Simulation summary

Compound	Case	Theory	Remark	Result
trimethylsilyl chloride adsorbed on the bare (110) surface of In0.5Ga0.5As	coverage 0.69 per nm², intact	ωB97M-V//r2SCAN+rVV10	the same calculation in r2SCAN+rVV10 missed its lab check; the alloy is an ordered stand-in	adsorption energy E_ads (negative = exothermic) -0.77 eV
GaN	F-vacancy pair (F_N–V_Ga), charge +2, spin 3/2, about Cs symmetry, nucleus: Ga with 4 N at 1.93 to 1.94 Å, 1.94 Å from the atom with the most spin, mean of 2 alike	HSE06	a state with opposed spins is lower; the ground state is unsure; the isotropic part lacks core polarization	isotropic hyperfine parameter a(⁶⁹Ga) -32.9 MHz; anisotropic part (A∥ − a_iso)/2 of the ⁶⁹Ga hyperfine interaction 1.16 MHz
wurtzite-type GaN with calcium substituted on 16.7% and hafnium on 16.7% of the cation sites	(0001) film at 0% biaxial strain, one quasi-random Ga32Ca8Hf8N48 cell	PBEsol	the same calculation in r2SCAN+rVV10 missed its lab check	ε_∞,⊥ 6.33; ε∞ (E ∥ c) 6.49
bare Ru(0001)	reaction Ta(NtBu)(NMe2)3 → Ta(NtBu)(NMe2)2* + NMe2* (Ta(NtBu)(NMe2)3 = (tert-butylimido)tris(dimethylamido)tantalum), 1.01 nm² cell, gas at 10 Pa	transition-state theory on optB88-vdW//r2SCAN+rVV10	r2SCAN+rVV10 missed its lab check on sticking probabilities; crowded by its periodic images; the product can fall back, so it assumes a further step that takes 1 s	log10(r_net / s⁻¹) per site at 150 °C, competing reactions neglected 4.1; log10(r_net / s⁻¹) per site at 250 °C, competing reactions neglected 3.8; log10(r_net / s⁻¹) per site at 350 °C, competing reactions neglected 3.5; log10(r_net / s⁻¹) per site at 450 °C, competing reactions neglected 3.2